Simulation summary

1. rhombohedral C3 Ge5 Si7 Sn1 (R3m), +1.5% shear deformation between [11̄00] and [112̄0]: PBEsol DOS near EF (about ±0.4 eV) 0.136 states/eV per atom, energy relative to the unstrained structure 0.491 meV/atom, τ 0.649 GPa
2. rhombohedral Al2 O6 Sn1 Zn1 (R3): MACE-MPA-0 (machine-learned potential) c44 70.73 GPa, Hill-averaged Poisson ratio 0.299, vL (polycrystal) 7.363 km s⁻¹, S-wave velocity of the polycrystalline material 3.942 km s⁻¹, Debye temperature derived from elastic moduli 605.9 K